DFT results

* A15 V₃Sb (Pm3̄n, no. 223): r2SCAN density of states within about 0.4 eV of the Fermi level 0.706 states/eV per atom